Computed values

| formula | system | method | remark | computed bandgap [eV] |
|---|---|---|---|---|
| CuInP2S6-type CuLaP2S6 monolayer | relaxed from a polar start, dipole pointing down | HSE06 on r2SCAN+rVV10 geometries | not checked against measurements; another form is lower than the polar one | 3.08 |